With r²SCAN, we obtain for CaNi6 (space group I4/mmm) a formation energy of 0.04 eV/atom. Calculations on cubic ordered Cs0.5Rb0.5Au (space group No. 225) with r²SCAN yield a formation energy of -0.32 eV/atom.